Calculated properties

crystal & system & theory & remark & result \\
\hline
gas-phase reaction ZrCl3(NHMe) → ZrCl3 + NHMe & - & ωB97M-V//PBE0-D3(BJ) & not checked against measurements & bond dissociation enthalpy at 298 K 389.6 kJ/mol; ΔG (298 K, 1 bar) 341 kJ/mol; ΔG (500 K, 1 bar) 306 kJ/mol; ΔG (700 K, 1 bar) 272 kJ/mol \\
the gas-phase reaction In(nacnac)3 → In(nacnac)2 + nacnac & nacnac: N,N'-dimethyl-2,4-pentanediiminato & r2SCAN-D4//PBE0-D3(BJ) & not checked against measurements & bond dissociation enthalpy at 298 K 322.4 kJ/mol \\
gas-phase reaction GaMe(NH2)2 → Ga(NH2)2 + Me & - & ωB97M-V//PBE0-D3(BJ) & not checked against measurements; a structure keeps a stray imaginary mode & bond dissociation enthalpy at 298 K 329.9 kJ/mol; ΔG (298 K, 1 bar) 290 kJ/mol; ΔG (500 K, 1 bar) 261 kJ/mol; ΔG (700 K, 1 bar) 231 kJ/mol \\
gas-phase reaction BiMe2(OMe) → BiMe2 + OMe & - & ωB97M(2)//PBE0-D3(BJ) & not checked against measurements & bond dissociation enthalpy at 298 K 254.9 kJ/mol \\
gas-phase reaction BiCl2(NMe2) → BiCl2 + NMe2 & - & ωB97M(2)//PBE0-D3(BJ) & not checked against measurements & bond dissociation enthalpy at 298 K 196.8 kJ/mol \\
the gas-phase reaction Mo(O)H4 → Mo(O)H3 + H & - & ωB97M-V//PBE0-D3(BJ) & not checked against measurements; a structure keeps a stray imaginary mode & bond dissociation enthalpy at 298 K 256.6 kJ/mol; ΔG (298 K, 1 bar) 218 kJ/mol; ΔG (500 K, 1 bar) 191 kJ/mol; ΔG (700 K, 1 bar) 163 kJ/mol \\
gas-phase reaction SnCl3(NEt2) → SnCl3 + NEt2 & - & ωB97M-V//PBE0-D3(BJ) & not checked against measurements & bond dissociation enthalpy at 298 K 246.5 kJ/mol; ΔG (298 K, 1 bar) 190 kJ/mol; ΔG (500 K, 1 bar) 150 kJ/mol; ΔG (700 K, 1 bar) 111 kJ/mol \\
gas-phase reaction Ca(thd)2 → Ca(thd) + thd & thd: 2,2,6,6-tetramethyl-3,5-heptanedionato & ωB97M(2)//PBE0-D3(BJ) & not checked against measurements & bond dissociation enthalpy at 298 K 515.7 kJ/mol \\
gas-phase reaction Ga(NH2)(NMe2)2 → Ga(NMe2)2 + NH2 & - & ωB97M(2)//PBE0-D3(BJ) & not checked against measurements & bond dissociation enthalpy at 298 K 374.5 kJ/mol \\
gas-phase reaction InEtCl2 → InEtCl + Cl & - & ωB97M-V//PBE0-D3(BJ) in PySCF & not checked against measurements & bond dissociation enthalpy at 298 K 382.4 kJ/mol \\
gas-phase reaction HfCl4(SMe2) → HfCl4 + Me2S & - & PBE0-D3(BJ) & not checked against measurements & bond dissociation enthalpy at 298 K 76.5 kJ/mol; reaction entropy at 298 K and 1 bar 152 J/(mol K) \\
gas-phase reaction Ga(hfac) → Ga + hfac & hfac: hexafluoroacetylacetonato & ωB97M-V//PBE0-D3(BJ) & not checked against measurements & bond dissociation enthalpy at 298 K 442.1 kJ/mol; ΔG (298 K, 1 bar) 399 kJ/mol; ΔG (500 K, 1 bar) 368 kJ/mol; ΔG (700 K, 1 bar) 337 kJ/mol \\
gas-phase reaction Ti(OMe)4(OH2) → Ti(OMe)4 + H2O & - & CCSD(T)//PBE0-D3(BJ) & not checked against measurements & bond dissociation enthalpy at 298 K 39.2 kJ/mol \\
gas-phase reaction Hf(NMe2)4(NCMe) → Hf(NMe2)4 + MeCN & NCMe: acetonitrile & CCSD(T)//PBE0-D3(BJ) & not checked against measurements & bond dissociation enthalpy at 298 K 28.6 kJ/mol \\
gas-phase reaction YCp3(PMe3) → YCp3 + PMe3 & - & ωB97M-V//PBE0-D3(BJ) & not checked against measurements & bond dissociation enthalpy at 298 K 88.4 kJ/mol; ΔG (298 K, 1 bar) 37 kJ/mol; ΔG (500 K, 1 bar) 2 kJ/mol; ΔG (700 K, 1 bar) -33 kJ/mol \\
gas-phase reaction Si(NMe2)4 → Si(NMe2)3 + NMe2 & - & ωB97M(2)//PBE0-D3(BJ) & not checked against measurements & bond dissociation enthalpy at 298 K 420.9 kJ/mol \\
gas-phase reaction Sb(iPr)Cl2 → SbCl2 + iPr & - & r2SCAN-D4//PBE0-D3(BJ) & - & bond dissociation enthalpy at 298 K 199.5 kJ/mol \\
the gas-phase reaction GeH3I → GeH3 + I & - & PBE0-D3(BJ) & - & bond dissociation enthalpy at 298 K 275.2 kJ/mol; reaction entropy at 298 K and 1 bar 126 J/(mol K) \\
gas-phase reaction WCp(CO)2(NO) → WCp(CO)(NO) + CO & - & PBE0-D3(BJ) & this method missed its lab check; a ground state's spin is unsure & bond dissociation enthalpy at 298 K 272.0 kJ/mol; reaction entropy at 298 K and 1 bar 158 J/(mol K) \\
gas-phase reaction B(NMe2)(OH)2 → B(OH)2 + NMe2 & - & CCSD(T)//PBE0-D3(BJ) & not checked against measurements & bond dissociation enthalpy at 298 K 488.6 kJ/mol \\
gas-phase reaction InMe2(acac) → InMe(acac) + Me & acac: acetylacetonato & ωB97M-V//PBE0-D3(BJ) in PySCF & not checked against measurements & bond dissociation enthalpy at 298 K 280.1 kJ/mol \\
gas-phase reaction WI2 → WI + I & - & CCSD(T)//PBE0-D3(BJ) & - & bond dissociation enthalpy at 298 K 306.7 kJ/mol \\
gas-phase reaction ZrPh(NMe2)3 → Zr(NMe2)3 + Ph & - & CCSD(T)//PBE0-D3(BJ) & not checked against measurements & bond dissociation enthalpy at 298 K 359.1 kJ/mol \\
gas-phase reaction Al(tfac)3 → Al(tfac)2 + tfac & tfac: trifluoroacetylacetonato & ωB97M(2)//PBE0-D3(BJ) & not checked against measurements; the program warned about an electronic state & bond dissociation enthalpy at 298 K 464.3 kJ/mol \\